DFT results

SbTeSe4 in C2/c | OFR2 | density of states within about 0.4 eV of the Fermi level: 0.369 states/eV per atom
In2SnF4 in I4/mmm | DFT-LDA | volume: 17.0 Å³/atom